We ran r2SCAN+rVV10 shifted to the HSE06 gap on Rb<sub>2</sub>BeTe<sub>2</sub> [Ibam] and found that its refractive index n<sub>a</sub> at 589 nm is 2.21, its refractive index along the b axis at 589 nm is 2.24 and its RI at 589 nm (along c) is 2.33.
We ran r2SCAN shifted to the HSE06 gap on MgZn<sub>3</sub>W<sub>4</sub>O<sub>16</sub> [P2] and found that its refractive index along the b axis at 589 nm is 2.17, its n at 589 nm along the indicatrix axis 9° from the crystallographic c axis is 2.27 and its refractive index at 589 nm nearly normal to the bc plane is 2.31.
We ran r2SCAN shifted to the HSE06 gap on Fr<sub>3</sub>NdSb<sub>2</sub>O<sub>6</sub> [P-3m1] and found that its refractive index at 589 nm (E ⊥ c) is 2.00 and its RI at 589 nm (along c) is 1.91.
We ran r2SCAN+U shifted to the HSE06 gap on BaSr<sub>2</sub>CrO<sub>5</sub> [I4/mcm] and found that its refractive index at 589 nm (E ⊥ c) is 1.95 and its RI at 589 nm (along c) is 2.04.
When Sr<sub>3</sub>AlP<sub>3</sub> [Cmce] is calculated with r2SCAN+rVV10 shifted to the HSE06 gap, the refractive index n<sub>a</sub> at 589 nm is 3.30, the refractive index along the b axis at 589 nm is 3.07 and the RI at 589 nm (along c) is 3.19.
When Fe<sub>2</sub>SnBr<sub>8</sub> [C2/m] is calculated with r2SCAN+U+rVV10 shifted to the HSE06 gap, the refractive index along the b axis at 589 nm is 2.13, the n at 589 nm along the indicatrix axis 6° from the crystallographic c axis is 3.00 and the refractive index at 589 nm nearly normal to the bc plane is 2.79.
We ran r2SCAN+rVV10 shifted to the HSE06 gap on C<sub>6</sub>H<sub>6</sub>CeNO<sub>8</sub>S [P-1] and found that its index of refraction at 589 nm along a principal axis tilted 20° from a is 1.58, its principal refractive index at 589 nm (7° from b) is 1.75 and its n at 589 nm along the indicatrix axis 17° from the crystallographic c axis is 1.92.
When Li<sub>2</sub>NbVS<sub>4</sub> [P-6m2] is calculated with r2SCAN shifted to the HSE06 gap, the refractive index at 589 nm (E ⊥ c) is 4.83 and the RI at 589 nm (along c) is 2.99.
When K<sub>2</sub>Ag<sub>4</sub>Se<sub>3</sub> [C2/m] is calculated with r2SCAN shifted to the HSE06 gap, the n at 589 nm along the indicatrix axis 4° from the crystallographic c axis is 2.64, the refractive index at 589 nm nearly normal to the bc plane is 2.77 and the refractive index along the b axis at 589 nm is 2.87.
When In<sub>2</sub>AlCrTe<sub>6</sub> [C2/c] is calculated with r2SCAN+rVV10 shifted to the HSE06 gap, the refractive index at 589 nm nearly normal to the bc plane is 3.53, the n at 589 nm along the indicatrix axis 9° from the crystallographic c axis is 3.93 and the refractive index along the b axis at 589 nm is 4.12.
We ran r2SCAN+rVV10 shifted to the HSE06 gap on C<sub>2</sub>H<sub>13</sub>B<sub>11</sub>KNO [C2/m] and found that its refractive index along the b axis at 589 nm is 1.73, its index of refraction at 589 nm along a principal axis tilted 24° from a is 1.75 and its n at 589 nm along the indicatrix axis 11° from the crystallographic c axis is 1.81.
When BaBe2(AsO4)2 [P-3m1] is calculated with r2SCAN shifted to the HSE06 gap, the refractive index at 589 nm (E ⊥ c) is 1.65 and the RI at 589 nm (along c) is 1.67.
We ran r2SCAN shifted to the HSE06 gap on copper zinc silicon selenide [I-4] and found that its refractive index at 589 nm (E ⊥ c) is 3.10 and its RI at 589 nm (along c) is 3.06.
We ran r2SCAN+rVV10 shifted to the HSE06 gap on K<sub>2</sub>TbDyTe<sub>4</sub> [P2/m] and found that its refractive index along c* at a wavelength of 589 nm is 2.59, its refractive index n<sub>a</sub> at 589 nm is 2.91 and its refractive index along the b axis at 589 nm is 2.92.
When AuPaCl6 [P-1] is calculated with r2SCAN+rVV10 shifted to the HSE06 gap, the n at 589 nm along the indicatrix axis 39° from the crystallographic c axis is 1.95, the principal refractive index at 589 nm (33° from b) is 1.98 and the n at 589 nm along the indicatrix axis 55° from the crystallographic c axis is 2.13.
When CH8N3O3P [P21] is calculated with r2SCAN+rVV10 shifted to the HSE06 gap, the refractive index n<sub>a</sub> at 589 nm is 1.53, the refractive index along the b axis at 589 nm is 1.58 and the refractive index along c* at a wavelength of 589 nm is 1.64.